Crystal; Theory; Remark; Eb(top→bottom) through the sheet, referenced to the landing site [eV]; Energy barrier for penetration through the sheet from below, measured from the landing site [eV]
single Bi atom on S-deficient freestanding monolayer 1H-MoS2, two neighbouring S atoms removed from the top surface; rev-vdW-DF2 on r2SCAN+rVV10 geometries; not checked against measurements; 6.60; 4.18
single Li atom on suspended single-layer 1H-MoSe2 with one V_Se in the top face; HSE06+rVV10 on r2SCAN+rVV10 geometries; "not checked against measurements; the top is a crossing of two electronic states"; 3.44; 3.13